Relaxed structures from a DFT study of interstitial O near the interface of amorphous HfO2 on amorphous In2O3

They can include metastable forms and reference structures, such as a clean host or a free molecule. Learned potentials proposed many of the starting structures, and made any amorphous part.

A periodic cell (Hf40In52O159, charge +1, net moment 1 μB), relaxed in r2SCAN:
251
Lattice="11 0 0 0 11 0 0 0 26.2338" pbc="T T T"
O 7.683 3.775 0.047
O 10.806 9.515 -0.001
Hf 7.632 8.13 0.214
O 9.468 7.173 0.277
O 5.715 9.383 0.333
Hf 5.787 5.34 0.351
O 4.018 6.29 0.422
O 0.976 0.859 0.541
O 10.932 4.59 0.49
In 1.845 5.627 0.454
In 9.718 0.242 0.604
O 7.635 0.941 0.721
O 2.679 3.649 1.004
O 2.666 9.711 1.043
In 4.012 8.175 1.237
In 5.664 0.283 1.42
In 0.707 2.885 1.399
O 3.725 1.25 1.616
O 6.715 6.926 1.578
O 8.605 9.406 1.606
In 10.784 8.283 1.814
O 9.843 1.975 1.906
O 1.681 7.237 1.969
In 7.86 2.851 2.063
O 5.58 4.53 2.165
In 2.059 0.147 2.429
O 6.06 1.959 2.663
In 4.165 3.037 2.709
O 1.016 4.779 2.943
O 0.218 10.099 3.059
O 8.192 4.652 3.227
O 1.313 1.947 3.291
O 4.345 7.446 3.28
In 7.549 9.231 3.325
O 5.662 10.177 3.3
In 6.343 6.008 3.466
In 10.136 5.321 3.591
In 2.397 6.392 3.735
O 10.07 7.429 3.662
In 10.256 1.426 3.946
O 8.232 1.955 4.09
O 3.501 4.514 4.186
O 7.168 7.617 4.467
O 2.722 10.531 4.462
In 6.354 0.932 4.577
O 4.333 2.019 4.66
In 1.568 3.591 4.663
O 10.406 3.425 4.816
In 4.31 9.022 4.76
In 0.852 9.553 5.018
O 7.982 10.408 4.961
O 2.321 7.996 5.202
In 8.219 3.7 5.336
O 6.366 5.083 5.422
O 1.311 5.568 5.613
In 8.969 7.544 5.564
O 10.771 0.443 5.695
O 9.276 5.527 5.749
In 4.792 3.723 5.829
In 3.236 0.861 6.088
O 5.174 10.716 6.127
O 6.696 2.476 6.172
O 1.869 2.564 6.445
O 10.438 8.826 6.467
O 4.696 7.915 6.583
In 9.079 10.516 6.68
In 2.668 6.696 6.938
In 10.826 4.863 7.008
In 6.061 6.333 7.182
O 7.695 7.851 7.202
O 4.2 5.191 7.286
O 4.249 2.304 7.482
O 1.947 10.896 7.535
In 0.384 1.58 7.552
O 9.782 3.082 7.579
In 6.092 1.365 7.795
In 5.841 9.334 7.789
O 7.501 10.773 8.061
O 1.582 4.963 8.214
O 10.212 0.063 8.421
O 1.664 7.629 8.481
In 3.031 3.595 8.555
O 7.293 5.154 8.632
O 10.102 6.17 8.579
In 0.457 9.284 8.562
O 4.84 10.918 8.925
In 8.281 7.148 9.147
O 6.016 7.675 9.084
O 1.567 2.148 9.409
In 8.737 3.502 9.38
In 2.803 0.328 9.476
O 6.719 2.386 9.534
O 9.644 8.809 9.726
In 0.936 6.1 9.823
In 8.78 10.783 10.058
In 6.068 4.455 10.223
O 10.398 4.549 10.175
O 4.081 4.076 10.257
O 1.542 9.935 10.264
In 5.753 0.815 10.728
O 9.444 1.809 10.654
O 6.84 10.035 10.828
In 0.469 2.876 11.136
O 3.613 7.384 11.071
In 5.742 7.971 11.128
O 3.773 0.919 11.246
O 7.947 7.245 11.23
O 7.843 4.244 11.327
O 1.684 4.806 11.525
O 0.531 7.25 11.543
O 5.761 5.894 11.76
In 2.161 8.671 11.791
In 9.694 8.229 11.865
In 3.686 5.42 11.972
O 9.085 10.199 12.243
O 6.744 1.296 12.478
In 8.381 2.602 12.459
O 10.264 3.663 12.803
O 1.317 2.013 12.92
In 3.381 2.086 12.872
In 0.157 5.558 12.904
In 7.625 5.832 12.903
O 4.55 3.696 13.106
O 6.04 8.631 13.117
O 0.833 9.633 13.132
In 7.136 10.356 13.164
O 9.525 6.758 13.439
O 3.375 8.841 13.517
In 10.266 10.675 13.919
O 9.406 1.595 14.056
O 3.854 6.036 14.063
O 7.312 3.692 14.185
O 3.812 0.861 14.448
O 1.109 4.588 14.507
In 2.316 10.324 14.525
Hf 0.207 2.699 14.627
O 6.337 6.225 14.63
Hf 4.792 7.929 14.627
Hf 5.409 4.303 14.845
O 9.061 9.267 14.939
O 7 0.311 15.125
O 0.986 7.093 15.16
O 0.659 0.455 15.27
Hf 8.03 2.26 15.642
Hf 2.527 5.575 15.591
O 9.695 3.576 15.71
O 3.53 3.824 15.825
O 1.163 8.404 15.846
O 8.795 6.163 15.946
O 6.344 8.547 15.877
Hf 10.091 7.797 15.982
O 3.925 9.768 15.954
Hf 4.962 0.64 16.126
O 5.936 2.575 16.161
O 3.642 7.184 16.306
O 9.168 0.817 16.588
O 0.946 2.455 16.558
Hf 8.062 10.111 16.647
Hf 6.973 6.864 16.707
O 5.687 5.202 16.795
O 10.327 9.645 17.24
Hf 9.377 4.775 17.341
O 8.474 8.168 17.335
Hf 0.176 0.622 17.425
O 1.88 5.084 17.422
Hf 2.819 8.7 17.369
O 3.629 1.175 17.488
O 8.048 3.158 17.519
O 6.199 10.701 17.489
Hf 2.566 3.076 17.619
O 10.634 6.777 17.83
O 1.734 10.32 17.937
Hf 6.272 3.892 18.108
O 7.692 5.516 18.349
O 4.406 3.304 18.565
O 6.216 7.691 18.712
O 10.64 4.291 18.766
O 2.079 7.594 18.832
O 1.476 1.609 18.904
O 8.217 10.166 18.859
O 10.055 1.414 19.046
Hf 9.933 8.525 18.981
O 4.004 9.227 19.018
Hf 1.187 5.774 19.24
Hf 6.195 9.71 19.222
Hf 2.983 0.294 19.422
O 2.025 3.801 19.597
O 3.369 5.766 19.827
O 5.008 0.232 19.854
O 8.762 7.392 20.035
Hf 0.164 2.864 20.107
O 6.028 4.525 20.125
Hf 7.012 6.46 20.211
Hf 3.658 7.609 20.324
O 10.399 9.988 20.32
Hf 8.822 0.547 20.397
Hf 3.97 3.825 20.477
O 0.211 7.496 20.495
O 7.154 1.854 20.614
O 3.465 1.807 20.93
O 6.992 10.218 21.111
O 1.946 10.662 21.125
O 0.216 4.915 21.161
O 8.406 5.138 21.191
O 5.396 7.264 21.225
O 9.5 2.465 21.335
Hf 5.571 0.919 21.643
Hf 0.708 9.129 21.708
Hf 7.398 3.554 21.812
Hf 9.781 6.529 21.826
O 2.544 8.022 21.886
O 0.973 2.459 22.019
O 3.033 4.622 22.065
O 5.313 2.905 22.211
O 7.718 7.518 22.166
O 9.169 0.14 22.372
O 9.899 8.535 22.643
O 4.194 10.917 22.722
Hf 2.418 1.095 22.777
Hf 7.964 9.544 22.894
Hf 1.192 4.445 22.985
O 6.286 4.981 22.952
O 0.622 6.501 23.094
Hf 10.154 1.783 23.259
Hf 6.192 6.952 23.342
O 6.697 0.43 23.563
O 8.095 2.934 23.568
Hf 4.339 4.388 23.606
O 0.72 0.55 23.749
O 4.293 6.476 23.664
O 6.078 8.95 23.676
O 1.061 9.034 23.788
O 2.942 2.784 23.86
O 9.293 6.23 23.94
Hf 2.44 7.309 23.926
O 10.698 3.608 24.06
O 2.373 5.217 24.535
Hf 4.9 10.331 24.557
Hf 10.368 7.873 24.678
O 3.049 0.439 24.84
O 8.52 9.035 24.811
O 3.414 8.892 24.893
O 9.249 1.181 25.012
Hf 7.312 1.804 25.075
O 6.751 6.632 25.286
O 5.018 3.838 25.441
In 9.377 4.717 25.358
Hf 1.666 10.131 25.486
O 5.388 1.092 25.64
O 1.173 7.341 25.591
In 3.501 2.231 25.883

A periodic cell (Hf40In52O159), relaxed in r2SCAN:
251
Lattice="11 0 0 0 11 0 0 0 26.2338" pbc="T T T"
O 10.854 9.561 0.011
O 7.713 3.806 0.088
O 9.53 7.238 0.32
Hf 7.709 8.172 0.277
O 5.735 9.435 0.341
O 10.99 4.618 0.425
Hf 5.808 5.389 0.39
In 1.884 5.684 0.431
O 4.062 6.372 0.375
In 9.76 0.295 0.605
O 0.994 0.91 0.553
O 7.678 0.977 0.713
O 2.729 3.726 0.965
O 2.696 9.776 1.03
In 4.007 8.22 1.289
In 5.699 0.333 1.429
In 0.754 2.951 1.411
O 3.756 1.316 1.59
O 6.744 6.958 1.596
O 8.619 9.456 1.645
O 9.883 2.025 1.9
In 10.832 8.336 1.85
O 1.741 7.287 1.959
In 7.9 2.871 2.099
O 5.557 4.572 2.179
In 2.098 0.199 2.429
O 6.084 1.999 2.673
In 4.169 3.059 2.742
O 1.029 4.823 2.922
O 0.241 10.163 3.07
O 8.213 4.671 3.214
O 1.374 2.003 3.281
O 4.344 7.487 3.297
O 5.673 10.207 3.298
In 7.553 9.251 3.365
In 6.434 5.981 3.493
In 10.146 5.348 3.616
O 10.111 7.465 3.678
In 2.394 6.425 3.761
In 10.296 1.436 3.922
O 8.26 1.954 4.103
O 3.496 4.534 4.203
O 7.224 7.61 4.47
O 2.736 10.566 4.455
In 6.359 0.955 4.592
O 4.346 2.033 4.669
O 10.424 3.429 4.745
In 1.56 3.639 4.694
In 4.3 9.047 4.784
O 7.955 10.428 4.997
In 0.87 9.608 5.052
O 2.31 8.03 5.225
In 8.3 3.637 5.445
O 6.396 5.068 5.441
O 1.277 5.606 5.607
In 9.004 7.55 5.622
O 10.768 0.476 5.689
O 9.279 5.526 5.707
In 4.803 3.739 5.845
In 3.235 0.879 6.111
O 5.164 10.728 6.137
O 6.702 2.455 6.191
O 1.86 2.572 6.452
O 10.436 8.878 6.464
O 4.687 7.931 6.582
In 9.07 10.555 6.695
In 2.638 6.713 6.987
In 10.771 4.953 7.085
In 6.046 6.345 7.175
O 7.65 7.892 7.185
O 4.194 5.209 7.282
O 9.675 3.096 7.443
O 4.246 2.331 7.476
O 1.938 10.878 7.519
In 0.37 1.591 7.554
In 6.061 1.36 7.815
In 5.828 9.336 7.799
O 7.482 10.782 8.084
O 1.586 5.001 8.186
O 10.204 0.074 8.423
O 10.138 6.47 8.395
In 2.98 3.582 8.555
O 7.305 5.139 8.609
O 1.725 7.649 8.58
In 0.396 9.211 8.584
O 4.798 10.92 8.936
In 8.299 7.141 9.099
O 5.991 7.656 9.069
O 1.56 2.11 9.386
In 8.731 3.456 9.369
In 2.743 0.281 9.501
O 6.688 2.382 9.548
O 9.585 8.851 9.743
In 0.748 6.035 9.805
O 10.489 4.298 10.003
In 8.73 10.791 10.066
O 4.069 4.054 10.231
In 6.058 4.446 10.183
O 1.447 9.926 10.322
O 9.352 1.765 10.676
In 5.692 0.822 10.756
O 6.768 10.019 10.841
O 3.586 7.393 11.128
In 5.694 7.965 11.099
In 0.414 2.848 11.153
O 7.931 7.207 11.19
O 3.715 0.913 11.272
O 7.822 4.241 11.348
O 1.638 4.789 11.534
O 0.444 7.183 11.563
O 5.707 5.873 11.705
In 9.647 8.21 11.843
In 2.087 8.621 11.815
In 3.635 5.379 11.929
O 9.057 10.173 12.236
O 6.721 1.262 12.49
In 8.349 2.595 12.488
O 1.194 1.761 12.837
In 7.547 5.837 12.845
In 3.252 2.071 12.904
O 10.233 3.648 12.899
In 0.2 5.514 13.037
O 4.483 3.647 13.103
O 6.033 8.551 13.104
In 7.096 10.309 13.136
O 0.774 9.422 13.301
O 9.415 6.789 13.487
O 3.394 8.918 13.501
In 10.242 10.632 13.914
O 3.767 6.017 14.02
O 9.338 1.511 14.062
O 7.262 3.563 14.253
O 1.385 4.166 14.333
O 3.763 0.882 14.511
In 2.291 10.334 14.542
Hf 0.216 2.581 14.62
O 6.263 6.146 14.557
Hf 4.714 7.835 14.559
Hf 5.35 4.235 14.839
O 0.666 6.612 14.881
O 9.012 9.226 14.88
O 6.926 0.243 15.139
O 0.625 0.435 15.282
Hf 2.351 5.57 15.5
Hf 9.967 7.513 15.524
Hf 8.026 2.142 15.65
O 9.734 3.453 15.743
O 6.238 8.469 15.816
O 3.539 3.882 15.904
O 8.702 5.98 15.884
O 3.705 9.805 16.1
Hf 4.903 0.562 16.211
O 5.912 2.489 16.227
O 3.35 7.265 16.185
O 0.62 8.704 16.52
O 9.149 0.634 16.636
O 1.004 2.384 16.599
Hf 7.897 10.014 16.604
Hf 6.932 6.806 16.674
O 5.679 5.162 16.751
O 8.555 8.119 17.141
O 10.644 9.576 17.215
Hf 9.348 4.672 17.334
O 1.674 5.076 17.321
Hf 0.251 0.686 17.494
O 8.07 3.037 17.523
Hf 2.668 8.682 17.466
O 6.107 10.534 17.533
O 3.644 1.173 17.592
Hf 2.566 3.205 17.64
O 10.457 6.591 17.906
Hf 6.275 3.778 18.007
O 1.727 10.37 18.183
O 7.653 5.441 18.314
O 6.251 7.607 18.489
O 4.407 3.299 18.568
O 10.608 4.126 18.749
O 8.241 10.041 18.791
O 2.312 7.228 18.92
Hf 9.752 8.404 18.932
O 1.575 1.756 19
O 3.932 9.194 19.041
O 10.134 1.38 19.09
Hf 0.886 5.779 19.186
Hf 6.231 9.511 19.388
Hf 3.074 0.346 19.466
O 2.178 4.1 19.584
O 5.08 0.11 19.958
O 6.3 4.137 20.05
O 4.593 5.85 20.008
O 8.497 7.462 20.044
Hf 6.775 6.306 20.113
Hf 0.235 2.87 20.17
O 10.366 9.9 20.253
Hf 8.888 0.481 20.412
O 0.102 7.471 20.406
Hf 3.766 7.597 20.351
Hf 4.157 3.847 20.474
O 7.263 1.781 20.687
O 5.66 8.028 20.896
O 3.596 1.835 20.968
O 0.198 4.922 21.124
O 8.411 5.209 21.144
O 7.183 10.255 21.141
O 1.917 10.752 21.202
O 9.559 2.497 21.364
Hf 5.665 0.929 21.688
Hf 7.504 3.549 21.75
Hf 0.712 9.155 21.654
O 2.519 8.039 21.826
Hf 9.696 6.603 21.85
O 1.064 2.511 22.038
O 3.076 4.725 21.952
O 5.431 2.933 22.288
O 7.816 7.606 22.343
O 9.331 0.16 22.386
O 6.2 5.223 22.53
O 9.955 8.589 22.656
Hf 2.504 1.146 22.803
O 4.257 10.963 22.772
Hf 1.246 4.538 22.933
Hf 8.036 9.619 22.949
O 0.64 6.559 23.044
Hf 10.247 1.829 23.285
Hf 6.305 7.042 23.44
Hf 4.378 4.521 23.517
O 4.346 6.647 23.495
O 6.798 0.487 23.581
O 8.117 3.12 23.63
O 6.114 9.024 23.701
O 0.805 0.655 23.84
O 3.027 2.889 23.817
O 1.088 9.112 23.767
Hf 2.478 7.41 23.884
O 10.783 3.674 24.022
O 9.344 6.258 23.974
O 2.475 5.324 24.45
Hf 4.94 10.38 24.611
Hf 10.418 7.913 24.696
O 3.112 0.533 24.872
O 3.43 8.979 24.874
O 8.571 9.076 24.865
O 9.302 1.277 25.015
Hf 7.356 1.893 25.087
O 5.107 3.974 25.337
In 9.402 4.683 25.321
O 6.835 6.627 25.307
Hf 1.689 10.233 25.472
O 5.445 1.187 25.642
O 1.216 7.369 25.557
In 3.59 2.348 25.849

A periodic cell (Hf40In52O159, charge -2), relaxed in r2SCAN:
251
Lattice="11 0 0 0 11 0 0 0 26.2338" pbc="T T T"
O 10.866 9.581 0.033
O 7.691 3.858 0.089
Hf 7.674 8.198 0.233
Hf 5.812 5.417 0.346
O 4.047 6.387 0.347
O 9.5 7.267 0.319
O 10.966 4.623 0.424
In 1.864 5.69 0.417
O 5.733 9.464 0.356
In 9.738 0.3 0.584
O 0.989 0.928 0.553
O 7.662 1.004 0.711
O 2.708 3.741 0.961
O 2.689 9.786 1.045
In 4.014 8.236 1.252
In 5.678 0.361 1.428
In 0.734 2.96 1.412
O 3.732 1.334 1.589
O 6.734 6.973 1.573
O 8.601 9.473 1.634
O 9.868 2.023 1.893
In 10.794 8.341 1.854
O 1.695 7.284 1.956
In 7.889 2.881 2.087
O 5.528 4.596 2.141
In 2.081 0.206 2.433
O 6.065 2.027 2.671
In 4.149 3.083 2.723
O 1.008 4.811 2.915
O 0.218 10.167 3.084
O 8.199 4.675 3.199
O 1.351 2.001 3.283
O 4.317 7.498 3.266
In 7.531 9.241 3.343
O 5.657 10.216 3.284
In 6.423 5.974 3.466
In 10.132 5.339 3.625
In 2.371 6.425 3.741
O 10.066 7.454 3.671
In 10.272 1.413 3.909
O 8.239 1.947 4.087
O 3.469 4.541 4.191
O 2.718 10.558 4.443
O 7.19 7.606 4.457
In 6.34 0.949 4.575
O 4.309 2.034 4.644
O 10.398 3.413 4.72
In 1.533 3.635 4.695
In 4.28 9.043 4.762
O 7.943 10.421 4.97
In 0.856 9.61 5.072
O 2.282 8.018 5.207
O 6.374 5.057 5.412
In 8.287 3.613 5.452
O 1.225 5.596 5.594
In 8.97 7.528 5.612
O 10.733 0.461 5.683
O 9.26 5.505 5.715
In 4.787 3.729 5.824
In 3.213 0.875 6.094
O 5.144 10.728 6.112
O 6.671 2.441 6.169
O 1.819 2.563 6.451
O 4.662 7.926 6.542
O 10.405 8.85 6.451
In 9.038 10.522 6.687
In 2.6 6.69 6.966
In 10.736 4.918 7.118
O 4.157 5.196 7.243
In 6.003 6.33 7.156
O 7.619 7.87 7.177
O 4.223 2.324 7.442
O 9.617 3.049 7.393
O 1.916 10.857 7.47
In 0.341 1.544 7.551
In 6.024 1.32 7.779
In 5.784 9.308 7.802
O 7.442 10.745 8.05
O 1.571 4.99 8.17
O 10.175 0.022 8.413
O 10.114 6.451 8.407
In 2.938 3.544 8.53
O 7.256 5.104 8.55
O 1.697 7.619 8.552
In 0.339 9.146 8.604
O 4.753 10.899 8.895
O 5.891 7.609 9.031
In 8.253 7.095 9.078
In 8.701 3.375 9.346
O 1.544 2.059 9.36
In 2.712 0.23 9.484
O 6.638 2.337 9.504
O 9.541 8.802 9.747
In 0.734 5.993 9.822
O 10.509 4.193 9.874
In 6.016 4.407 10.13
In 8.68 10.719 10.077
O 4.027 4.019 10.198
O 1.444 9.862 10.288
O 9.31 1.683 10.64
In 5.659 0.794 10.736
O 6.725 9.997 10.784
In 0.427 2.826 11.147
O 7.791 7.183 11.11
O 3.551 7.307 11.113
In 5.652 7.878 11.094
O 7.807 4.157 11.237
O 3.688 0.854 11.258
O 1.581 4.757 11.527
O 0.423 7.167 11.535
O 5.664 5.76 11.714
In 9.56 8.094 11.849
In 2.071 8.563 11.821
In 3.587 5.289 11.952
O 8.975 10.063 12.261
In 8.338 2.542 12.438
O 6.683 1.23 12.475
O 1.17 1.713 12.817
O 10.226 3.561 12.831
In 7.504 5.695 12.819
In 3.234 1.9 12.978
O 4.407 3.536 13.119
In 0.114 5.465 13.084
O 5.946 8.559 13.068
In 7.035 10.281 13.149
O 9.323 6.551 13.244
O 0.764 9.448 13.203
O 3.315 8.73 13.572
In 10.233 10.593 13.865
O 9.308 1.459 14.008
O 3.799 5.93 14.033
O 7.224 3.61 14.15
O 1.388 4.107 14.332
O 3.705 0.68 14.554
Hf 0.217 2.52 14.607
O 6.275 6.156 14.561
Hf 4.755 7.82 14.64
In 2.197 10.078 14.697
Hf 5.29 4.272 14.81
O 0.574 6.516 14.893
O 9.181 9.177 15.004
O 6.966 0.208 15.131
O 0.595 0.401 15.283
Hf 2.317 5.581 15.489
Hf 7.991 2.133 15.568
O 9.702 3.463 15.613
O 6.397 8.482 15.757
O 3.522 3.881 15.914
O 8.904 6.131 15.946
Hf 10.353 7.799 16.003
O 1.275 8.627 16.112
O 3.936 9.624 16.094
Hf 4.949 0.474 16.203
O 5.904 2.458 16.176
O 3.582 7.06 16.282
O 9.134 0.768 16.604
O 0.951 2.365 16.606
Hf 7.052 6.822 16.618
O 5.758 5.143 16.722
Hf 8.06 10.026 16.665
Hf 9.371 4.646 17.211
O 1.627 5.063 17.306
O 8.514 8.125 17.327
O 8.077 3.068 17.424
Hf 2.776 8.576 17.414
O 10.302 9.688 17.367
Hf 0.201 0.57 17.489
O 3.641 1.106 17.549
O 6.18 10.511 17.543
Hf 2.536 3.174 17.598
O 10.674 6.882 17.917
Hf 6.28 3.755 17.96
O 1.732 10.271 18.209
O 7.713 5.431 18.277
O 4.401 3.272 18.536
O 6.241 7.604 18.489
O 10.562 4.245 18.747
O 8.2 10.144 18.931
O 1.57 1.724 18.999
O 2.408 7.179 18.956
Hf 9.785 8.553 19.026
O 10.114 1.421 19.084
O 3.977 9.194 19.139
Hf 0.922 5.827 19.194
Hf 3.064 0.314 19.426
Hf 6.23 9.528 19.401
O 2.162 4.089 19.553
O 5.098 0.17 19.912
O 6.323 4.137 20.012
O 4.62 5.836 20.035
Hf 6.81 6.298 20.001
Hf 0.226 2.906 20.114
O 8.521 7.486 20.099
Hf 8.869 0.541 20.428
Hf 4.156 3.846 20.431
Hf 3.808 7.598 20.405
O 10.38 10.008 20.367
O 0.132 7.551 20.456
O 7.255 1.819 20.711
O 3.598 1.838 20.964
O 5.724 7.961 20.977
O 0.218 4.978 21.107
O 8.41 5.249 21.175
O 7.114 10.293 21.216
O 1.942 10.77 21.22
O 9.561 2.562 21.356
Hf 5.641 0.952 21.658
Hf 0.741 9.193 21.698
Hf 7.497 3.592 21.757
Hf 9.688 6.669 21.845
O 3.07 4.719 21.926
O 2.549 8.084 21.859
O 1.052 2.539 22.003
O 5.415 2.967 22.263
O 9.274 0.244 22.427
O 7.875 7.68 22.429
O 6.235 5.211 22.611
O 9.981 8.661 22.705
Hf 2.496 1.171 22.772
O 4.258 10.981 22.776
Hf 1.245 4.577 22.902
O 0.659 6.604 23.038
Hf 8.038 9.681 22.987
Hf 10.249 1.876 23.269
Hf 6.261 7.105 23.339
O 4.311 6.659 23.419
Hf 4.38 4.533 23.487
O 6.776 0.537 23.625
O 8.126 3.158 23.64
O 0.795 0.682 23.817
O 3.027 2.905 23.805
O 1.117 9.141 23.804
O 6.126 9.071 23.751
Hf 2.477 7.43 23.898
O 10.795 3.715 24.01
O 9.376 6.295 23.993
O 2.47 5.34 24.441
Hf 4.94 10.432 24.612
Hf 10.417 7.948 24.71
O 3.102 0.558 24.87
O 3.449 8.994 24.907
O 8.595 9.169 24.908
O 9.309 1.347 25.034
Hf 7.349 1.928 25.083
O 5.092 3.993 25.322
In 9.393 4.696 25.298
O 6.778 6.697 25.251
Hf 1.698 10.259 25.486
O 1.203 7.379 25.569
O 5.427 1.231 25.664
In 3.573 2.38 25.834

A periodic cell (Hf40In52O159, charge +1, net moment 1 μB), relaxed in r2SCAN:
251
Lattice="11 0 0 0 11 0 0 0 26.2338" pbc="T T T"
O 10.854 9.56 0
O 7.71 3.814 0.101
O 9.537 7.238 0.322
Hf 7.714 8.164 0.27
O 5.737 9.429 0.35
O 10.988 4.61 0.421
Hf 5.83 5.369 0.378
In 1.892 5.664 0.395
O 4.074 6.348 0.371
In 9.759 0.293 0.617
O 0.983 0.905 0.563
O 7.675 0.984 0.723
O 2.724 3.712 0.971
O 2.687 9.763 1.036
In 4.006 8.207 1.249
In 5.69 0.329 1.429
In 0.743 2.941 1.407
O 3.748 1.306 1.598
O 6.751 6.947 1.587
O 8.615 9.459 1.639
In 10.841 8.316 1.825
O 9.874 2.027 1.93
O 1.742 7.255 1.937
In 7.888 2.875 2.099
O 5.571 4.556 2.175
In 2.086 0.189 2.43
O 6.08 1.987 2.688
In 4.175 3.054 2.734
O 1.011 4.796 2.937
O 0.242 10.128 3.05
O 1.346 1.986 3.296
O 8.197 4.675 3.255
O 4.356 7.469 3.282
In 7.534 9.275 3.347
O 5.648 10.214 3.315
In 6.363 6.019 3.481
In 10.142 5.345 3.625
In 2.4 6.406 3.729
O 10.128 7.458 3.681
In 10.279 1.466 3.961
O 8.246 1.974 4.125
O 3.5 4.534 4.191
O 7.197 7.633 4.454
O 2.711 10.558 4.481
In 6.347 0.962 4.607
O 4.324 2.036 4.68
In 1.578 3.617 4.68
O 10.422 3.45 4.837
In 4.287 9.046 4.762
In 0.835 9.565 5.016
O 7.944 10.431 4.997
O 2.302 8.01 5.191
In 8.226 3.703 5.39
O 6.36 5.095 5.434
O 1.296 5.585 5.613
In 8.978 7.563 5.572
O 10.761 0.454 5.7
O 9.271 5.545 5.755
In 4.785 3.74 5.852
In 3.215 0.875 6.122
O 6.683 2.486 6.206
O 5.151 10.745 6.159
O 1.847 2.576 6.462
O 10.424 8.852 6.472
O 4.668 7.942 6.572
In 9.059 10.532 6.701
In 10.808 4.862 7.018
In 2.632 6.716 6.951
In 6.026 6.356 7.179
O 7.673 7.857 7.187
O 4.17 5.215 7.285
O 4.229 2.329 7.494
In 0.354 1.593 7.565
O 9.719 3.086 7.555
O 1.928 10.91 7.585
In 6.056 1.372 7.831
In 5.795 9.361 7.797
O 7.471 10.781 8.088
O 1.551 4.979 8.22
O 10.182 0.081 8.436
O 1.613 7.633 8.496
In 2.982 3.595 8.564
O 7.258 5.145 8.628
O 10.073 6.165 8.579
In 0.445 9.31 8.588
O 4.793 10.935 8.973
In 8.252 7.143 9.112
O 5.975 7.686 9.051
O 1.51 2.159 9.412
In 8.679 3.487 9.388
In 2.752 0.351 9.554
O 6.683 2.391 9.565
O 9.613 8.809 9.698
In 0.875 6.087 9.848
In 8.742 10.784 10.071
In 6.022 4.453 10.213
O 10.328 4.525 10.158
O 4.034 4.085 10.252
O 1.474 9.958 10.342
O 9.386 1.819 10.668
In 5.705 0.828 10.788
O 6.778 10.017 10.848
O 3.531 7.428 11.007
In 5.647 8.013 11.078
In 0.405 2.858 11.157
O 7.916 7.231 11.173
O 3.734 1.058 11.275
O 7.754 4.252 11.407
O 1.615 4.772 11.5
O 0.48 7.203 11.595
O 5.668 5.939 11.666
In 9.653 8.184 11.815
In 2.115 8.658 11.847
In 3.611 5.45 11.928
O 9.104 10.163 12.208
O 6.769 1.228 12.5
In 8.354 2.607 12.514
O 1.22 1.753 12.838
In 7.465 5.929 12.847
In 3.254 2.194 12.927
O 10.251 3.644 12.857
In 0.188 5.522 13.043
O 6.106 8.474 13.1
In 7.136 10.265 13.149
O 4.476 3.785 13.155
O 3.539 9.147 13.373
O 0.837 9.419 13.352
O 9.389 6.786 13.472
O 3.485 6.322 13.861
In 10.269 10.609 13.919
O 9.381 1.5 14.059
O 7.295 3.484 14.287
O 1.422 4.149 14.29
O 3.797 0.994 14.53
O 6.122 6.085 14.547
Hf 4.655 7.931 14.546
In 2.34 10.444 14.489
Hf 0.244 2.571 14.628
Hf 5.435 4.131 14.909
O 0.612 6.557 14.915
O 9.012 9.219 14.864
O 6.952 0.223 15.136
O 0.641 0.44 15.283
Hf 2.363 5.583 15.46
Hf 9.942 7.498 15.542
Hf 8.078 2.101 15.677
O 9.761 3.457 15.729
O 6.265 8.456 15.785
O 3.565 3.919 15.885
O 8.651 5.971 15.868
O 3.736 9.755 16.005
Hf 4.928 0.548 16.212
O 3.423 7.224 16.211
O 5.956 2.438 16.276
O 0.628 8.673 16.526
O 9.179 0.601 16.641
O 1.035 2.382 16.59
Hf 7.9 9.988 16.605
Hf 6.892 6.794 16.685
O 5.736 5.089 16.777
O 8.543 8.099 17.144
O 10.655 9.554 17.213
Hf 9.357 4.68 17.325
O 1.685 5.082 17.297
Hf 2.682 8.668 17.441
Hf 0.276 0.676 17.492
O 8.121 3.016 17.537
O 6.113 10.503 17.528
O 3.661 1.148 17.576
Hf 2.585 3.223 17.629
O 10.446 6.576 17.884
Hf 6.328 3.732 18.06
O 1.752 10.364 18.154
O 7.671 5.423 18.337
O 6.245 7.59 18.49
O 4.426 3.281 18.562
O 10.623 4.115 18.73
O 8.246 10.032 18.79
O 2.308 7.234 18.897
Hf 9.754 8.399 18.932
O 1.595 1.757 18.989
O 3.941 9.188 19.014
O 10.153 1.366 19.09
Hf 0.891 5.772 19.163
Hf 6.239 9.501 19.394
Hf 3.086 0.34 19.459
O 2.192 4.106 19.567
O 5.088 0.099 19.955
O 4.595 5.844 20.004
O 8.498 7.456 20.042
O 6.3 4.133 20.076
Hf 6.782 6.297 20.126
Hf 0.24 2.863 20.162
O 10.372 9.892 20.249
Hf 3.769 7.592 20.33
Hf 8.897 0.477 20.412
O 0.104 7.46 20.39
Hf 4.157 3.841 20.467
O 7.267 1.78 20.677
O 5.659 8.025 20.894
O 3.609 1.827 20.964
O 0.206 4.911 21.109
O 8.417 5.198 21.15
O 7.19 10.252 21.141
O 1.927 10.742 21.189
O 9.565 2.487 21.365
Hf 0.721 9.145 21.643
Hf 5.671 0.923 21.686
Hf 7.513 3.541 21.763
Hf 9.704 6.595 21.844
O 2.528 8.028 21.81
O 3.081 4.71 21.95
O 1.073 2.499 22.028
O 5.442 2.921 22.3
O 7.817 7.595 22.338
O 9.337 0.152 22.386
O 6.206 5.216 22.533
O 9.961 8.581 22.649
Hf 2.51 1.138 22.798
O 4.263 10.956 22.771
Hf 1.25 4.529 22.92
Hf 8.043 9.609 22.945
O 0.648 6.553 23.028
Hf 10.257 1.815 23.288
Hf 6.304 7.039 23.438
Hf 4.385 4.508 23.514
O 4.348 6.636 23.493
O 6.805 0.487 23.582
O 8.125 3.13 23.649
O 6.121 9.021 23.703
O 0.813 0.645 23.839
O 3.031 2.877 23.815
O 1.099 9.106 23.755
Hf 2.482 7.402 23.869
O 10.794 3.662 24.016
O 9.357 6.251 23.972
O 2.475 5.314 24.443
Hf 4.942 10.374 24.609
Hf 10.422 7.907 24.686
O 3.112 0.522 24.875
O 3.437 8.964 24.882
O 8.576 9.066 24.86
O 9.306 1.274 25.023
Hf 7.356 1.883 25.086
O 5.11 3.957 25.336
In 9.403 4.664 25.304
O 6.843 6.62 25.301
O 1.22 7.367 25.547
Hf 1.689 10.22 25.467
O 5.444 1.177 25.647
In 3.587 2.339 25.846
